Calculated properties

According to DFT (LDA), Mo7 Ni1 (space group Im-3m, cubic) has a density of electronic states g(E) within roughly 0.4 eV on either side of the Fermi level of 0.899 states/eV per atom.
According to hybrid DFT (HSE06), Al substituting for Ge (site 2 of 7) in Sn3Ge7Si6 (space group Cm) (1 in 14) has a density of electronic states g(E) within roughly 0.4 eV on either side of the Fermi level of 0.083 states/eV per atom.
At the HSE12s level, Al1 As1 Ga3 N3 (space group Cm, monoclinic) shows a density of electronic states g(E) within roughly 0.4 eV on either side of the Fermi level of 0.039 states/eV per atom.
At the DFT-PBEsol level, a ruthenium-on-iron substitution (Ru_Fe) (next to 1 B, 4 Fe, 1 Nb and 4 Ta) in B2 Fe2 Nb1 Ta1 (space group Amm2, orthorhombic) (sublattice concentration 1/10) shows a density of electronic states g(E) within roughly 0.4 eV on either side of the Fermi level of 0.434 states/eV per atom, a near-EF spin polarization of -10.03 %, a cell spin magnetic moment of 18.51 μB and a maximum atom-resolved spin moment of 2.222 μB.
According to DFT (r2SCAN), a selenium-on-tellurium substitution (Se_Te) in Cu1 Sc4 Te1 (space group P21/m, monoclinic) (sublattice concentration 1/4) has a density of electronic states g(E) within roughly 0.4 eV on either side of the Fermi level of 0.948 states/eV per atom.
According to DFT (r2SCAN), a neutral As vacancy (site 2 of 2) in Ca3YHf2As6 (space group C2/m) (36-atom cell) has a density of electronic states g(E) within roughly 0.4 eV on either side of the Fermi level of 0.122 states/eV per atom.
At the r2SCAN+SOC level, a niobium-on-tantalum substitution (Nb_Ta) in Al1 Co1 Ir1 Ta1 (space group P4mm, tetragonal) (sublattice concentration 1/8) shows a density of electronic states g(E) within roughly 0.4 eV on either side of the Fermi level of 0.592 states/eV per atom.
At the r2SCAN+D3(BJ)-ATM level, Nb2 S8 Sn1 Zr1 (space group P3m1, trigonal) shows a density of electronic states g(E) within roughly 0.4 eV on either side of the Fermi level of 0.346 states/eV per atom.
According to DFT (r2SCAN), a mercury-on-sodium substitution (Hg_Na) in Ge1 In1 Na1 (space group F-43m, cubic) (sublattice concentration 1/8) has a density of electronic states g(E) within roughly 0.4 eV on either side of the Fermi level of 0.148 states/eV per atom.
According to mBEEF, a neutral magnesium vacancy defect (Vac_Mg) (next to 4 Ca and 4 La) in Ca3 La1 Mg4 (space group P4/mmm, tetragonal) (simulation box of 32 atoms) has a density of electronic states g(E) within roughly 0.4 eV on either side of the Fermi level of 0.886 states/eV per atom.
According to r2SCAN+SOC, a neutral tellurium vacancy defect (Vac_Te) (site 1 of 3) in Te8 Ti5 (space group C2/m, monoclinic) (simulation box of 26 atoms) has a density of electronic states g(E) within roughly 0.4 eV on either side of the Fermi level of 0.857 states/eV per atom.
At the DFT (r2SCAN) level, a silver-on-copper substitution (Ag_Cu) in Cu1 Fe2 Sc5 (space group Fmmm, orthorhombic) (sublattice concentration 1/4) shows a density of electronic states g(E) within roughly 0.4 eV on either side of the Fermi level of 1.064 states/eV per atom.
According to HSE06+D3(BJ), S2 Se6 Ta1 W3 (space group P-6m2, hexagonal) has a density of electronic states g(E) within roughly 0.4 eV on either side of the Fermi level of 0.142 states/eV per atom.
According to r2SCAN-L, a neutral Ti-on-Nb antisite in Ti2NbAl3 (space group Cmmm) (36-atom cell) has a density of electronic states g(E) within roughly 0.4 eV on either side of the Fermi level of 0.708 states/eV per atom.
At the DFT (r2SCAN) level, a neutral zirconium vacancy defect (Vac_Zr) (site 1 of 3) in ordered Zr0.875Ti0.125N (space group P4/mmm, tetragonal) (simulation box of 32 atoms) shows a density of electronic states g(E) within roughly 0.4 eV on either side of the Fermi level of 0.342 states/eV per atom.
At the DFT (r2SCAN) level, Ge4 La1 Sr1 (space group I-4m2, tetragonal) shows a density of electronic states g(E) within roughly 0.4 eV on either side of the Fermi level of 0.319 states/eV per atom.